DFT results

amorphous HfO2 with 6.7 OH/nm², reaction O-H* + Y(MeCp)3 → O-Y(MeCp)2* + MeCpH (Y(MeCp)3 = tris(methylcyclopentadienyl)yttrium) at a full inhibitor layer of aniline (bound by aniline + OH* → C6H6N* + H2O; 4.2 per nm²), in-plane cell area 1.19 nm², pressure of the gas 10 Pa by transition-state theory on ωB97M-V//r²SCAN+rVV10 (remark: not checked against measurements; a surface atom is drawn up, over an unknown barrier; from a constrained structure, not a true saddle; one patch of a glass that a learned potential made; the final products' energy is unknown; with estimated vibrations) => log10 of the net rate per site in s⁻¹, ignoring competing reactions (150 °C) -34.1, log10 of the net rate per site in s⁻¹, ignoring competing reactions (250 °C) -28.2, log10 of the net rate per site in s⁻¹, ignoring competing reactions (350 °C) -24.2